Calculated properties

Task: estimate the r²SCAN result for Si on the C site (Si(C)) in α-Ta2C (1 in 9).
Answer: lattice constant a 3.148 Å, lattice constant c 4.977 Å, mean distance from the doped site to its 6 nearest neighbours 2.351 Å and change in volume per atom 3.181 %

Q: What does r²SCAN give for Mo5Ge3C (space group P6_3/mcm)?
A: The lattice constant a is 7.416 Å and the lattice constant c is 5.301 Å.

Task: estimate the r²SCAN result for V7Rh (space group I4/mmm).
Answer: lattice constant a 4.204 Å, lattice constant c 11.92 Å, density 7.242 g/cm³, mean distance to the nearest neighbour 2.546 Å and shortest distance between two atoms 2.532 Å

Q: What does r²SCAN give for Mn substituting for Al in Nb2AlC MAX phase (space group P63/mmc) (1 in 8)?
A: The lattice constant a is 3.104 Å, the lattice constant c is 14.02 Å, the mean distance from the doped site to its 12 nearest neighbours is 3.003 Å and the change in volume per atom is 0.424 %.

Task: estimate the r²SCAN result for BaY2Se3 (space group C2/m).
Answer: lattice constant a 7.294 Å, lattice constant b 4.201 Å, lattice constant c 10.66 Å, density 5.615 g/cm³, mean distance to the nearest neighbour 2.960 Å and mean distance from Se to its 6 nearest neighbours 3.015 Å

Q: What does r²SCAN give for Pt on the Ti site (Pt(Ti)) (site 2 of 2) in Ti3NiS6 (space group R-3) (8.33% Pt)?
A: The lattice constant a is 5.900 Å, the lattice constant c is 16.94 Å, the mean distance from the doped site to its 6 nearest neighbours is 2.439 Å and the change in volume per atom is 0.627 %.

Q: What does r²SCAN give for Pd6CuIn5 (space group C2/m)?
A: The lattice constant a is 7.886 Å, the lattice constant b is 13.70 Å and the lattice constant c is 4.559 Å.

Task: estimate the r²SCAN result for In on the Sn site (In(Sn)) in SnGe3SeTe3 (space group Pm) (1 in 4).
Answer: lattice constant a 7.256 Å, lattice constant b 4.179 Å, lattice constant c 7.840 Å, mean distance from the doped site to its 6 nearest neighbours 3.119 Å and change in volume per atom -0.814 %